{"compound": "rhombohedral Mg3Ni2In2 (10-11) surface", "space_group": "R-3m", "system": "11.5 Å slab", "method": "rev-vdW-DF2", "electronic density of states near the Fermi level (within about 0.2 eV) [states/eV per atom]": 0.482}
{"compound": "tetragonal MgY2Cu2 (100) surface", "space_group": "P4/mbm", "system": "3.8 Å slab", "method": "r2SCAN+SOC", "remark": "doubtful", "electronic density of states near the Fermi level (within about 0.2 eV) [states/eV per atom]": 0.748}
{"compound": "Ca4Al2N", "system": "(110) film, about 8 Å thick (on the ordered crystal's own axes), with Ba for the outermost Ca", "method": "r²SCAN", "electronic density of states near the Fermi level (within about 0.2 eV) [states/eV per atom]": 0.435}
{"compound": "hexagonal Y3RuGa3Ge2 (10-10) surface", "space_group": "P-62m", "system": "17.9 Å slab", "method": "WC", "electronic density of states near the Fermi level (within about 0.2 eV) [states/eV per atom]": 0.466}
{"compound": "tetragonal FeCo4Al3 (110) surface", "space_group": "P4/mmm", "system": "4.0 Å slab", "method": "GGA-PBEsol", "electronic density of states near the Fermi level (within about 0.2 eV) [states/eV per atom]": 1.265, "spin polarisation of the electronic states near the Fermi level [%]": -59.68, "max. atomic spin moment m_s [Bohr magnetons]": 2.717}
{"compound": "RhPd5", "space_group": "P4/mmm", "system": "(110) surface, 7.7 Å film", "method": "HSE06", "remark": "doubtful", "electronic density of states near the Fermi level (within about 0.2 eV) [states/eV per atom]": 1.054}
{"compound": "tetragonal LaCuRhGe2 (100) surface", "space_group": "I-4m2", "system": "4.2 Å slab", "method": "r²SCAN", "electronic density of states near the Fermi level (within about 0.2 eV) [states/eV per atom]": 0.435}
{"compound": "Sc3Pd2Zn", "system": "(110) film, about 9 Å thick, with Cu for the outermost Pd", "method": "HSE06", "electronic density of states near the Fermi level (within about 0.2 eV) [states/eV per atom]": 0.646}
{"compound": "orthorhombic Zr2PdSi2", "space_group": "Immm", "method": "r2SCAN+SOC", "electronic density of states near the Fermi level (within about 0.2 eV) [states/eV per atom]": 0.569}
{"compound": "cubic BaBi3 (311) surface", "space_group": "Pm-3m", "system": "7.6 Å slab", "method": "r²SCAN", "remark": "doubtful", "electronic density of states near the Fermi level (within about 0.2 eV) [states/eV per atom]": 0.504}
{"compound": "rhombohedral BaAgZn2 (11-20) surface", "space_group": "R3m", "system": "9.0 Å slab", "method": "HSE06", "electronic density of states near the Fermi level (within about 0.2 eV) [states/eV per atom]": 0.664}
{"compound": "monoclinic Cu2Ni3Sn2 (010) surface", "space_group": "Cm", "system": "3.9 Å slab", "method": "r²SCAN", "electronic density of states near the Fermi level (within about 0.2 eV) [states/eV per atom]": 0.835}
{"compound": "rhombohedral Sc4AgCu2Ga (10-10) surface", "space_group": "R-3m", "system": "6.7 Å slab", "method": "vdW-DF2", "electronic density of states near the Fermi level (within about 0.2 eV) [states/eV per atom]": 1.024}
{"compound": "orthorhombic Pt2B (010) surface", "space_group": "Pnnm", "system": "8.4 Å slab", "method": "GGA-PBEsol", "remark": "doubtful", "electronic density of states near the Fermi level (within about 0.2 eV) [states/eV per atom]": 0.323}
{"compound": "orthorhombic Ti2MoGe2Si4 (001) surface", "space_group": "C222", "system": "13.1 Å slab", "method": "r²SCAN", "electronic density of states near the Fermi level (within about 0.2 eV) [states/eV per atom]": 0.631}
{"compound": "orthorhombic V4WRu", "space_group": "Cmmm", "method": "GGA-PBEsol", "electronic density of states near the Fermi level (within about 0.2 eV) [states/eV per atom]": 0.500, "G_H [GPa]": 114.8, "modulus of elasticity (Hill average) [GPa]": 298.4, "Poisson's ratio (Hill)": 0.300, "polycrystalline P-wave velocity [km/s]": 6.291, "isotropic aggregate V_S [km/s]": 3.365}